Computed values

Crystal & Case & Method & Remark & Result \\
\hline
CoCp(CO)2 adsorbed on α-cristobalite SiO2(101) with 4.9 single silanols per nm² & non-dissociative adsorption, θ = 0.61 nm⁻² & r2SCAN+rVV10 & this method missed its lab check & adsorption energy (negative if bound) -0.81 eV \\
CH$_4$ adsorbed on the Mo(110)(2×1)-O surface with O in threefold hollows at 1/2 ML & non-dissociative adsorption, θ = 0.89 nm⁻² & r2SCAN+rVV10 & not checked against measurements & adsorption energy (negative if bound) -0.21 eV \\
RuO$_4$ on the chlorinated monoclinic HfO$_2$ (-111) surface (Cl: 2.3 terminal, 6.9 bridging per nm²) & non-dissociative adsorption, θ = 0.76 nm⁻² & ωB97M-V//r2SCAN+rVV10 & not checked against measurements & adsorption energy (negative if bound) -0.39 eV \\
MoCl$_5$ adsorbed on silicon (100)-(2×1) with one OH and one H on every dimer, the OH groups lined up on the same side of the row & non-dissociative adsorption, θ = 0.85 nm⁻² & rev-vdW-DF2//r2SCAN+rVV10 & not checked against measurements; the gap nearly closes, so it's sensitive to the cell and method & adsorption energy (negative if bound) -1.28 eV \\
(benzene)(1,3-cyclohexadiene)ruthenium adsorbed on W(110), with half a layer of O in threefold hollows (2×1) & non-dissociative adsorption, θ = 0.88 nm⁻² & vdW-DF2 & not checked against measurements; at best metastable, as a reacted form is lower in r2SCAN+rVV10 & adsorption energy (negative if bound) -0.72 eV \\
BF3 adsorbed on amorphous Si3N4 with 4.3 NH2 and 4.3 NH per nm² & coverage 0.86 per nm², intact & HSE06-D3//r2SCAN+rVV10 & not checked against measurements; one small patch, and a learned potential made the glass; the surface is metastable, as it has a lower form & adsorption energy (negative if bound) -1.60 eV \\
atomic F adsorbed on fluorinated anatase TiO2(001), with 4.7 terminal F per nm² & coverage of 0.78 × 10¹⁴ cm⁻² & RPBE-D3//r2SCAN+rVV10 & not checked against measurements; distant slab atoms move, so it may depend on the cell's size; the real surface's reconstruction is left out & adsorption energy (negative if bound) -1.76 eV; adsorption energy (against half a free F2 molecule) -0.78 eV \\
CH$_3$CHCH$_2$ on Al/Ni-terminated NiAl(110) & - & r2SCAN+rVV10//rev-vdW-DF2 & the same calculation in rev-vdW-DF2 missed its lab check & adsorption energy (negative if bound) -0.55 eV; formation energy (against CH4(g) and H2(g)) 2.61 eV \\
2,2,6,6-tetramethyl-3,5-heptanedione (enol) adsorbed on TiN(111), with a full layer of O in the places of the next N, and H on one O in three & non-dissociative adsorption, θ = 0.62 nm⁻² & vdW-DF2 & not checked against measurements; an idealized termination & adsorption energy (negative if bound) -1.10 eV \\
atomic bromine on the bare germanium (100) surface with p(2×2) tilted dimers & coverage of 0.78 × 10¹⁴ cm⁻² & rev-vdW-DF2//r2SCAN+rVV10 & the same calculation in r2SCAN+rVV10 missed its lab check & adsorption energy (negative if bound) -2.78 eV; adsorption energy (against half a free Br2 molecule) -1.54 eV \\
MgCp2 adsorbed on bare amorphous InGaZnO4 & non-dissociative adsorption, θ = 0.86 nm⁻² & rev-vdW-DF2//r2SCAN+rVV10 & not checked against measurements; partly dissociated, with a bond stretched by over 18%; one small patch, and a learned potential made the glass; at best metastable, as a reacted form is lower in r2SCAN+rVV10 & adsorption energy (negative if bound) -2.30 eV \\
HfI4 adsorbed on Ru(0001), with a full layer of H in fcc hollows & coverage 0.99 per nm², intact & vdW-DF2 & not checked against measurements & adsorption energy (negative if bound) -0.56 eV \\
Cl atom adsorbed on the Al/Sc-terminated (111) surface of Al$_3$Sc & - & rev-vdW-DF2 & this method missed its lab check & adsorption energy (negative if bound) -4.02 eV; formation energy (against HCl(g) and H2(g)) -1.74 eV \\
SiCl$_4$/h-BN (freestanding monolayer) & non-dissociative adsorption, θ = 0.74 nm⁻² & rev-vdW-DF2//r2SCAN+rVV10 & not checked against measurements & adsorption energy (negative if bound) -0.35 eV \\
HF on Si-terminated CoSi$_2$(111) & - & RPBE//rev-vdW-DF2 & the same calculation in rev-vdW-DF2 missed its lab check & adsorption energy (negative if bound) -0.09 eV \\
GeH$_4$ on bare, buckled-dimer Si$_{0.5}$Ge$_{0.5}$(100) with p(2×2) periodicity & non-dissociative adsorption, θ = 0.82 nm⁻² & r2SCAN+rVV10 & this method missed its lab check; one random arrangement of the alloy & adsorption energy (negative if bound) -0.49 eV \\